orthorhombic Pd8Bi2Sb (Immm, no. 71), Mössbauer signal from 121Sb nuclei / r2SCAN meta-GGA / isomer shift against InSb (Sb): 1.43 mm/s / quadrupole coupling (Sb): 2.34 mm/s / field gradient Vzz (Sb): -5.34 ×10²¹ V/m² / field gradient's asymmetry (Sb): 0.48
tetragonal Y2Cu2Zn (P4/mbm, no. 127) / r2SCAN meta-GGA / colour CIELAB (L*): 77 / colour CIELAB (a*): 7 / colour CIELAB (b*): 9 / colour CIELAB (C*): 11